zinc selenide (space group P6₃mc, No. 186), with the lattice vectors of ZnS / GGA-PBE / GH 22.78 GPa / VRH Young's modulus 63.88 GPa / elastic modulus C11 139.3 GPa / elastic modulus C12 98.61 GPa / elastic modulus C13 83.85 GPa [measured: unstrained ZnSe (F-43m): shear modulus = 28.5 GPa (polycrystal), Young's modulus = 70.3 GPa]
ZrWTe₈ (space group P422, No. 89) / PET-MAD-S 1.6 (machine-learned potential) / lowest zone-center optical phonon frequency (negative if imaginary) 60.02 cm^-1